Calculated properties

α-cristobalite SiO2(101) with a single-silanol density of 4.9 nm⁻², band of the antisymmetric C-H stretch of CH3 bonded to N (the lower in wavenumber of 2 such; 7 modes per cell) at the reacting site after the step O-H* + Mo(NMe2)4 → O-Mo(NMe2)3* + HNMe2, 1.6 nm² cell by r²SCAN+rVV10 (remark: not checked against measurements; the product may have lower forms) => infrared band strength per cell for out-of-plane polarisation 160 km/mol
2×1-reconstructed (100) face of silicon with one hydrogen atom chemisorbed on every dimer atom, band of the C-N stretch of N bonded to C and Mo (mixed with the rock of CH3 bonded to C; skeletal bend at C bonded to three C and N; the 2nd highest in wavenumber of 3 such; one mode per cell) at the reacting site after the step Si-H* + Mo(NtBu)2(NMe2)2 → Si-Mo(NtBu)2(NMe2)* + HNMe2, 1.2 nm² cell by GGA-PBEsol (remark: not checked against measurements; the product may have lower forms; rough, from few k-points) => per-cell infrared absorption intensity summed over x and y in the surface plane 230 km/mol
β-Si3N4(0001) with 6.0 NH2 and 6.0 NH per nm², band of the umbrella of CH3 bonded to O (2 modes per cell) at the reacting site after the step N-H* + Si(nPr)(OMe)3 → N-Si(nPr)(OMe)2* + MeOH, 1.5 nm² cell by GGA-PBEsol (remark: not checked against measurements; the product may have lower forms) => infrared band strength per cell for out-of-plane polarisation 5.1 km/mol